First-principles data

| Formula | Space group | Case | Method | Remark | Result |
|---|---|---|---|---|---|
| NbCo3 | - | slab cut parallel to the (0001) plane, t ≈ 14 Å, outermost Co atoms replaced with Ir | DFT (LDA) | - | density of states within about 0.2 eV of the Fermi level 1.036 states/eV per atom |
| Rh2Pt | I4/mmm | (100) surface, 9.5 Å film | hybrid DFT (HSE06) | doubtful | density of states within about 0.2 eV of the Fermi level 1.022 states/eV per atom |
| BaMgAu2Zn | - | slab cut parallel to the (100) plane, t ≈ 9 Å, outermost Au atoms replaced with Ag | HISS | - | density of states within about 0.2 eV of the Fermi level 0.446 states/eV per atom |
| Mn2ZnC | P6_3/mmc, No. 194 | (10-10) surface plane, slab thickness = 12.2 Å | DFT (r2SCAN) | - | density of states within about 0.2 eV of the Fermi level 0.410 states/eV per atom; spin polarisation near the Fermi level -34.20 %; largest spin moment on one atom 3.434 μB |
| TbNi2P2 | I4/mmm, No. 139 | (100) surface plane, slab thickness = 3.8 Å | hybrid DFT (HSE06) | - | density of states within about 0.2 eV of the Fermi level 0.386 states/eV per atom; spin polarisation near the Fermi level 52.07 %; largest spin moment on one atom 6.096 μB |
| Cr2Hf2C3 | C2/m, No. 12 | (001) surface plane, slab thickness = 9.7 Å | DFT (r2SCAN) | doubtful | density of states within about 0.2 eV of the Fermi level 0.297 states/eV per atom; spin polarisation near the Fermi level 25.31 %; largest spin moment on one atom 2.255 μB |
| WFe5Al4 | P4/mmm, No. 123 | (101) surface plane, slab thickness = 8.5 Å | DFT (PBEsol) | - | density of states within about 0.2 eV of the Fermi level 0.796 states/eV per atom; spin polarisation near the Fermi level -5.83 %; largest spin moment on one atom 2.680 μB |
| SrMg4 | I4/m, No. 87 | - | OFR2 | - | density of states within about 0.2 eV of the Fermi level 0.476 states/eV per atom |
| HfAu5 | Cmmm, No. 65 | (010) surface plane, slab thickness = 12.0 Å | DFT (PBEsol) | - | density of states within about 0.2 eV of the Fermi level 0.536 states/eV per atom |
| AuAg4In | P3m1, No. 156 | (11-20) surface plane, slab thickness = 7.4 Å | DFT (LDA) | - | density of states within about 0.2 eV of the Fermi level 0.322 states/eV per atom |
| MoSi2 | - | (101) film, about 12 Å thick | TM | - | density of states within about 0.2 eV of the Fermi level 0.437 states/eV per atom |
| Co4Pd | P-3m1 | - | DFT (r2SCAN) | - | density of states within about 0.2 eV of the Fermi level 0.594 states/eV per atom; spin polarisation near the Fermi level -56.30 %; shear modulus (Hill average) 83.04 GPa; Young's modulus (Hill average) 220.1 GPa; elastic constant C11 355.1 GPa; elastic constant C12 170.6 GPa |
| Y3Ge2Si2 | C2/m, No. 12 | - | hybrid DFT (HSE06) | - | density of states within about 0.2 eV of the Fermi level 0.367 states/eV per atom |
| Mg4PdAu2 | R-3m, No. 166 | (0001) surface plane, slab thickness = 7.3 Å | HSEsol | doubtful | density of states within about 0.2 eV of the Fermi level 0.354 states/eV per atom |
| IrNi4Zn5 | P4/mmm, No. 123 | (110) surface plane, slab thickness = 4.1 Å | DFT (PBEsol) | doubtful | density of states within about 0.2 eV of the Fermi level 0.620 states/eV per atom |
| Pd4Au3Sn | I4/mmm, No. 139 | (100) surface plane, slab thickness = 8.4 Å | r2SCAN+D3(BJ) | doubtful | density of states within about 0.2 eV of the Fermi level 0.353 states/eV per atom |
| GaGe2Bi | I-42d, No. 122 | - | TM | - | density of states within about 0.2 eV of the Fermi level 0.099 states/eV per atom |
| Nb5W4Al | P4/mmm | (101) surface, 12.7 Å film | DFT (PBEsol) | - | density of states within about 0.2 eV of the Fermi level 0.830 states/eV per atom |
| Y6MnSn2 | - | slab cut parallel to the (10-10) plane, slab thickness of about 14 Å, indexed in the ordered cell, Sn atoms nearest the surface replaced with Ge | DFT (r2SCAN) | - | density of states within about 0.2 eV of the Fermi level 0.631 states/eV per atom; spin polarisation near the Fermi level 45.24 %; largest spin moment on one atom 3.559 μB |
| W2PtPd3 | Pmm2, No. 25 | (110) surface plane, slab thickness = 4.5 Å | DFT (r2SCAN) | - | density of states within about 0.2 eV of the Fermi level 0.749 states/eV per atom |
| Ir3B2 | Fdd2 | (010) surface, 6.0 Å film | BEEF-vdW | - | density of states within about 0.2 eV of the Fermi level 0.798 states/eV per atom |
| NiSi | - | slab cut parallel to the (001) plane, t ≈ 8 Å, outermost Ni atoms replaced with Co | MGGAC | - | density of states within about 0.2 eV of the Fermi level 0.365 states/eV per atom |
| Mo2Al | P-3m1, No. 164 | (10-11) surface plane, slab thickness = 4.4 Å | DFT (PBEsol) | - | density of states within about 0.2 eV of the Fermi level 0.911 states/eV per atom |
| Pd2AuBi | Fm-3m, No. 225 | (110) surface plane, slab thickness = 4.6 Å | hybrid DFT (HSE06) | doubtful | density of states within about 0.2 eV of the Fermi level 0.482 states/eV per atom |